First-principles data

1. 2×1-reconstructed Ge(100) slab with both atoms of every dimer singly Cl-terminated, surface Cl atom (bonded to Hf of the adsorbate; 0.1 Å above the adsorbate-free surface's top heavy atom) beside reacted Hf(NMe2)4 (turned into C8H24ClHfN4 (with Cl from the slab, on Ge)), adsorbate coverage of 0.78 per nm²: r²SCAN ΔSCF on r²SCAN+rVV10 geometries (remark: its lab check passed, but had no case like this; other products may be lower) binding energy Eb of the chlorine 2p3/2 level with respect to the vacuum level of the surface without adsorbates (calibrated to one measured line) 203.48 eV
2. bare GaN(10-10), Cl atom (bonded to Al, and to Ga of the surface; one of 2 alike) of intact adsorbed AlCl3, coverage 1.01 per nm²: HSE06 ΔSCF on r²SCAN+rVV10 geometries (remark: its lab check passed, but had no case like this; at best metastable, as a reacted form is lower) binding energy Eb of the chlorine 2p3/2 level with respect to the vacuum level of the surface without adsorbates (calibrated to one measured line) 203.96 eV
3. bare In0.5Ga0.5As(110), Cl atom (in Cl3Si; bonded to Si; one of 3 alike) of reacted SiCl4 (split into Cl3Si (on As) and Cl (on Ga)), coverage 0.69 per nm²: r²SCAN ΔSCF on r²SCAN+rVV10 geometries (remark: its lab check passed, but had no case like this; the alloy is an ordered stand-in; other products may be lower) binding energy Eb of the chlorine 2p3/2 level with respect to the vacuum level of the surface without adsorbates (calibrated to one measured line) 204.91 eV
4. (101)-oriented α-cristobalite SiO2 with a single-silanol surface concentration of 4.9 × 10¹⁴ cm⁻², Cl atom (bonded to Mo; accepting an H bond from O; one of 4 alike) of intact adsorbed MoCl5, adsorbate coverage of 0.61 per nm²: HSE06 ΔSCF on r²SCAN+rVV10 geometries (remark: its lab check passed, but had no case like this) binding energy Eb of the chlorine 2p3/2 level with respect to the vacuum level of the surface without adsorbates (calibrated to one measured line) 204.55 eV
5. uncovered (100) face of copper, Cl atom (bonded to Mo) of intact adsorbed MoO2Cl2, adsorbate coverage of 0.99 per nm²: r²SCAN ΔSCF on r²SCAN+rVV10 geometries (remark: its lab check passed, but had no case like this; at best metastable, as a reacted form is lower; a charge-transfer final state, so the main line may lie higher) Cl 2p3/2 core-level binding energy (CLBE, Fermi-level reference, aligned to one measured peak) 198.44 eV
6. beta-Ga2O3 (010) (clean surface), Cl atom (bonded to Hf, and to 2 Ga of the surface) of intact adsorbed HfCl4, adsorbate coverage of 0.73 per nm²: PBEsol ΔSCF on r²SCAN+rVV10 geometries (remark: its lab check passed, but had no case like this; the surface is metastable, as it has a lower form; at best metastable, as a reacted form is lower; a bond of the surface opens) binding energy Eb of the chlorine 2p3/2 level with respect to the vacuum level of the surface without adsorbates (calibrated to one measured line) 205.69 eV
7. uncovered (111) face of platinum, Cl atom (bonded to 3 Pt of the surface) of the adsorbed product of the step TaCl5 → TaCl4* + Cl*, adsorbate coverage of 0.94 per nm²: r²SCAN ΔSCF on r²SCAN+rVV10 geometries (remark: its lab check passed, but had no case like this; the program warned about the relaxation's electronic state; the product may have lower forms) Cl 2p3/2 core-level binding energy (CLBE, Fermi-level reference, aligned to one measured peak) 198.38 eV
8. bare NiSi(010), in the setting Pnma, whose b is the shortest axis, Cl atom (bonded to W) of intact adsorbed WCl5, coverage 0.89 per nm²: PBEsol ΔSCF on r²SCAN+rVV10 geometries (remark: its lab check passed, but had no case like this; the thin slab distorts; the surface is metastable, as it has a lower form; at best metastable, as a reacted form is lower; a charge-transfer final state, so the main line may lie higher) Cl 2p3/2 core-level binding energy (CLBE, Fermi-level reference, aligned to one measured peak) 197.85 eV
9. uncovered (111) face of iridium, Cl atom (bonded to P; one of 3 alike) of intact adsorbed PCl3, adsorbate coverage of 0.98 per nm²: RPBE ΔSCF on r²SCAN+rVV10 geometries (remark: its lab check passed, but had no case like this; at best metastable, as a reacted form is lower) Cl 2p3/2 core-level binding energy (CLBE, Fermi-level reference, aligned to one measured peak) 199.16 eV
10. hydroxylated (-111) facet of m-HfO2 bearing 2.3 terminal and 2.3 bridging OH groups plus 2.3 adsorbed H2O per nm², Cl atom (bonded to Hf of the surface; accepting an H bond from O; Cl-surface Hf 2.56 Å) of reacted Si2Cl6 (split into Cl4Si2 (on O) and 2 × Cl (on Hf)), adsorbate coverage of 0.76 per nm²: PBEsol ΔSCF on r²SCAN+rVV10 geometries (remark: its lab check passed, but had no case like this; other products may be lower) binding energy Eb of the chlorine 2p3/2 level with respect to the vacuum level of the surface without adsorbates (calibrated to one measured line) 202.72 eV
11. pristine TiN(100), Cl atom (bonded to Ti of the surface) of the adsorbed product of the step WCl5 → WCl4* + Cl*, adsorbate coverage of 0.86 per nm²: PBEsol ΔSCF on r²SCAN+rVV10 geometries (remark: its lab check passed, but had no case like this; may be in another magnetic state; the product may have lower forms) Cl 2p3/2 core-level binding energy (CLBE, Fermi-level reference, aligned to one measured peak) 197.86 eV
12. Si0.5Ge0.5(100)-(2×1) with the dangling bond of every dimer atom saturated by one Cl, surface Cl atom (bonded to Ge, and to Ga of the adsorbate; 0.1 Å above the adsorbate-free surface's top heavy atom) beside reacted GaEt3 (split into C4H10ClGa (with Cl from the slab, on Cl) and C2H5 (on Ge)), adsorbate coverage of 0.82 per nm²: PBEsol ΔSCF on r²SCAN+rVV10 geometries (remark: its lab check passed, but had no case like this; one random arrangement of the alloy; other products may be lower) binding energy Eb of the chlorine 2p3/2 level with respect to the vacuum level of the surface without adsorbates (calibrated to one measured line) 204.69 eV
13. hydroxylated (0001) slab of hexagonal La2O3 (OH coverage: 10.0 nm⁻²), Cl atom (bonded to 2 La of the surface; accepting 3 H bonds from O) of reacted SiMe3Cl (split into C3H9Si (on O) and Cl (on La)), adsorbate coverage of 0.83 per nm²: r²SCAN ΔSCF on r²SCAN+rVV10 geometries (remark: its lab check passed, but had no case like this; one of several forms of this termination; the surface is metastable, as it has a lower form; other products may be lower; a little less sure, as it converged slowly) binding energy Eb of the chlorine 2p3/2 level with respect to the vacuum level of the surface without adsorbates (calibrated to one measured line) 201.43 eV
14. bare Cu2O(111), Cl atom (bonded to Cu of the surface) of reacted Si(nPr)Cl3 (split into C3H7Cl2Si (on Cu and O) and Cl (on Cu)), coverage 0.81 per nm²: PBEsol ΔSCF on r²SCAN+rVV10 geometries (remark: its lab check passed, but had no case like this; another termination may be more stable; the surface is metastable, as it has a lower form; includes a rearrangement of the slab; other products may be lower) binding energy Eb of the chlorine 2p3/2 level with respect to the vacuum level of the surface without adsorbates (calibrated to one measured line) 203.20 eV
15. pristine AlN(10-10), Cl atom (bonded to Si, and to Al of the surface; one of 2 alike) of intact adsorbed Si2Cl6, adsorbate coverage of 1.08 per nm²: HSE06 ΔSCF on r²SCAN+rVV10 geometries (remark: its lab check passed, but had no case like this; at best metastable, as a reacted form is lower) binding energy Eb of the chlorine 2p3/2 level with respect to the vacuum level of the surface without adsorbates (calibrated to one measured line) 206.26 eV
16. bare β-Si3N4(10-10), Cl atom (in Cl2Zr; bonded to Zr, and to Si of the surface) of reacted ZrCl4 (split into Cl2Zr (on N and Si) and 2 × Cl (on Si)), coverage 0.76 per nm²: HSE06 ΔSCF on r²SCAN+rVV10 geometries (remark: its lab check passed, but had no case like this; other products may be lower) binding energy Eb of the chlorine 2p3/2 level with respect to the vacuum level of the surface without adsorbates (calibrated to one measured line) 206.63 eV